{"formula": "the aqueous cleavage of the Si-Si bond of Si(SiH3)(SnH3)(OH)-SiH3 (a cluster model of SiGeSn) by HF2⁻", "case": "3 further explicit waters, etchant at 1 mol/L, associative path", "xc": "ωB97M-V/SMD//B3LYP-D4", "remark": "this method missed its lab check; the change with temperature is unreliable", "Gibbs free energy barrier at 80 °C (largest rise from the reactants or any preceding minimum) [kJ mol⁻¹]": 81.6, "lg(k/s⁻¹) per bond from Eyring theory at 80 °C and c(etchant) = 1 mol/L": 0.8}
{"formula": "SiO2 on 4H-SiC(11-20)", "case": "C atom (bonded to 1 C at 1.56 Å and 3 Si at 1.92 to 1.95 Å; 1.7 Å from the defect's centre; 2.4 Å into the 4H-SiC from the interface) at a Si vacancy (charge +1; spin moment 1 μB; 3.8 Å into the 4H-SiC from the interface) in a stack", "xc": "HSE06 ΔSCF", "remark": "atoms' shifts narrowly missed their lab check; one small model of the interface; the mean of any spin-split line; atoms move off their sites", "E_B(C 1s, with defect) − E_B(C 1s, same atom without defect) [eV]": 1.08}
{"formula": "amorphous In-Zn-O with In:Zn = 2:1", "case": "O atom (bonded to 2 In and 2 Zn; 4.00 Å from the defect) at interstitial H (charge -1; as H on metal; nearest metals Zn at 2.0 Å, In at 2.0 Å, Zn at 2.0 Å, Zn at 2.3 Å and Zn at 3.1 Å)", "xc": "r²SCAN", "remark": "not checked against measurements; a learned potential made the glass; it may ionize in a larger cell; usually not the lowest form at this charge; without the cell's charged background, about 0.2 eV higher per unit of positive charge; with the core hole its sign may differ", "O 1s binding energy shift without final-state effects, relative to the O average in the defect-free film [eV]": 0.12, "ΔE_B(O 1s, initial state) with respect to the same site in the defect-free cell [eV]": -0.05}
{"formula": "Si–Si bond cleavage in the silicon cluster model Si(SiH₃)₃-SiH₃ by HF and H₃O⁺ in aqueous solution", "case": "3 more waters included explicitly, 1 mol dm⁻³ etchant with its components already associated, proceeds directly with no adduct", "xc": "LC-ωPBE-D3(BJ)/SMD//B3LYP-D4", "remark": "this method missed its lab check; the change with temperature is unreliable", "log10 of the reaction rate per bond in 1/s from the Eyring equation at 80 °C with the preassociated etchant complex at 1 M": -16.2}
{"formula": "shorted metal-ferroelectric-metal structure of Pca2_1 Hf₀.₅Zr₀.₅O₂(111) with Ru(0001) as top and bottom electrodes", "case": "6 cation planes thick, ordered alloy, hcp Ru strained to fit the film, abrupt single-domain model, polarization counted from cubic fluorite, with In in place of all the outermost cations and 1/2 O removed for each outermost cation at its top interface", "xc": "PBEsol on r2SCAN+rVV10 geometries", "remark": "not checked against measurements", "difference in average electron barrier height of the two interfaces (polarization up minus down) [eV]": 0.04, "energy difference between polarization states (up minus down) [J/m2]": -0.61}
{"formula": "otherwise H-covered Si(110)", "case": "band of the bend of SiH bonded to Ge and two Si (2 modes per cell) at the reacting site after the step SiH2Cl2(g) → SiH2Cl* + Cl* (at two bonded surface atoms (bare Si and bare Ge)), 1.3 nm² cell", "xc": "PBEsol", "remark": "the product may have lower forms", "harmonic vibrational frequency (intensity-weighted average) [1/cm]": 590}
{"formula": "gas-phase reaction cyclo[C(CHCHO)CHCHCHCH] → cyclo[C(CHCO)CHCHCHCH] + H", "xc": "PBE0-D3(BJ)", "298 K enthalpy of reaction [kJ mol⁻¹]": 289.7, "ΔS_reaction (T = 298 K, P = 1 bar) [J/(mol K)]": 119}
{"formula": "tungsten carbide (WC)", "sg": "P-6m2", "case": "randomly distributed substitutional Mo on W sites, 11.8 defects per 100 lattice sites, i.e. 24% of the W sublattice", "xc": "r2SCAN on PBEsol geometries", "approximate relative contribution of tungsten to the PDOS at E_F [%]": 65, "approximate relative contribution of carbon to the PDOS at E_F [%]": 12, "approximate relative contribution of molybdenum to the PDOS at E_F [%]": 23}